Simulation summary

Formula & Symmetry & System & Method & Remark & Integrated spin magnetization in the atom's Voronoi volume [electrons] \\
\hline
monoclinic ZrO₂ & No. 14 & Hᵢ–Fᵢ, charge -1, spin 1/2, about C1 symmetry, nucleus: Zr with 7 O at 2.08 to 2.27 Å, 3.24 Å from the atom with the most spin & PBEsol on HSE06 geometries & this charge is never the stable one & 0.128 \\